DFT results

[r²SCAN+rVV10] diamond(100)-(2×1) whose dimer atoms each carry one H, with 3.0 HCl adsorbed per nm², 1.01 nm² supercell (remark: a rebuilt layer, which a real surface needn't reach): total number of ruptured back bonds in the cell = 1
[r²SCAN+rVV10] α-cristobalite SiO2(101) with 4.9 single silanols per nm², band of the bend of OH bonded to Si (mixed with the Si-O stretch of OH bonded to Si; motion of the slab's own bonds; the higher in wavenumber of 2 such; 2 modes per cell) at the reacting site before the step Al-O-H* + HfCl4 → Al-O-HfCl3* + HCl (earlier: AlMe3 monomer binds at O-H and loses Me as CH4, then H2O replaces the grafted group's Me with OH, releasing CH4 (twice)), 1.6 nm² cell (remark: such values missed their lab check in r2SCAN+rVV10): ν̃_harm of the band's lowest-wavenumber component = 960 cm⁻¹, harmonic wave number of the uppermost mode in the band = 973 cm⁻¹
[LDA on r²SCAN+rVV10 geometries] tetragonal (P4mm) PbTiO₃(001) sandwiched between short-circuited Cr(001) electrodes, 16 cation planes thick, ending in TiO2 below and PbO above, bcc Cr strained to fit the film, abrupt single-domain model, polarized toward the top interface (remark: the same calculation in HSE06 missed its lab check; carriers spilled into the film in r2SCAN+rVV10, so barriers and fields reflect a pinned band edge, not the interface): Schottky barrier for electrons ΦBn (P away from the contact) = 0.22 eV, φBn at the interface where P points from the film into the electrode = -0.13 eV, Φp (P pointing away from the interface) = 1.41 eV, hole SBH at the interface on the head side of the polarization vector = 1.76 eV
[PW6B95-D3(BJ)//ωB97X-D3(BJ)] the gas-phase oxidative addition Ru(PF3)4 + CH4 → RuH(CH3)(PF3)4 (remark: the same calculation in ωB97M-V missed its lab check on transition metals' reaction enthalpies): ΔrH(298 K) = -53.6 kJ/mol
[PBEsol with a finer k-mesh on r²SCAN+rVV10 geometries] a shorted capacitor of polar (Pca21) Hf0.5Zr0.5O2 (001) between LaO-ended LaNiO3(001) electrodes, 8 cation planes thick, ordered alloy, cubic perovskite LaNiO3 strained to fit the film, abrupt single-domain model, polarization counted from cubic fluorite (remark: the same calculation in r2SCAN+rVV10 missed its lab check; the electrode is strained by up to 6.2%; an electrode reconstructed; includes any change in the interface's bonding): Φn(P away from electrode) − Φn(P toward electrode) = 0.34 eV
[GGA-PBEsol] polar o-HfO₂ co-doped on the cation sublattice with Mg (3.12%) and Nb (6.25%), unstressed, disorder represented by a single Hf₂₉Nb₂MgO₆₄ quasirandom cell (remark: not checked against measurements): Hill-averaged bulk modulus = 212 GPa, modulus of rigidity (Hill average) = 110 GPa
[r²SCAN on HSE06 geometries] magnesium oxide in Fm3̄m, (F_O–F_O) defect complex, charge +1, spin 1/2, about D2h symmetry, nucleus: O with 6 Mg at 2.09 to 2.10 Å, 4.66 Å from the atom with the most spin, mean of 8 alike (remark: this charge is never the stable one): ¹⁷O NQCC = 0.03 MHz, site spin magnetisation (Voronoi-cell integration) = 0.003 electrons
[optB88-vdW//rev-vdW-DF2] reaction AlH(iPr-amd)* → Al(iPr-amd)* + H* on Al/Cu-terminated η2-CuAl(001) (axes b < c < a), iPr-amd: N,N'-diisopropylacetamidinate (remark: this method puts whole depositions too far uphill): surface reaction energy ΔE, each adsorbate in its own cell = 0.76 eV
[optB86b-vdW on r²SCAN geometries] molybdenum monocarbide in P6̄m2, La diffusion by exchange with a vacancy, on the Mo sublattice, in a pair with one Mo vacancy (remark: the same calculation in r2SCAN missed its lab check): activation energy of diffusion at a fixed vacancy concentration = 1.66 eV
[GGA-PBEsol] Sn ad-cluster of 3 atoms on Pt(111), unreacted adsorbed state (remark: the same calculation in r2SCAN+rVV10 missed its lab check): total energy difference, heaped or upright configuration minus flat-lying configuration = 2.73 eV
[DD-PBE0 on HSE06 geometries] beta-Ga2O3 in C2/m, Fe on Ga's site next to Ge on Ga's site, charge +1, spin 5/2, on the Ga site with 4 O at a mean 1.84 Å and the Ga site with 6 O at a mean 2.00 Å, about C1 symmetry, nucleus: O with 3 Ga at 1.85 to 2.09 Å and 1 Fe at 2.10 Å, 2.1 Å from the atom with the most spin: isotropic ¹⁷O HFCC = -9.68 MHz, electron–nuclear dipolar coupling constant T for ¹⁷O (A∥ = A_iso + 2T) = -2.62 MHz, ¹⁷O NQCC = -2.76 MHz, site spin magnetisation (Voronoi-cell integration) = 0.073 electrons
[optB88-vdW//rev-vdW-DF2] reaction Ir(EtCp)(chd)* → Ir(chd)* + (EtCp)* on Ir(211) precovered with 7.7 O per nm², 1.82 nm² cell, chd: 1,3-cyclohexadiene (remark: the same calculation in rev-vdW-DF2 missed its lab check on clean surfaces' barriers; an adsorbate's ring lies on the surface, and has nearly left its metal; the barrier may be too high, as the path starts above the reactants' lowest state): ETS − EIS, with the adsorbed reactant as initial state = 0.44 eV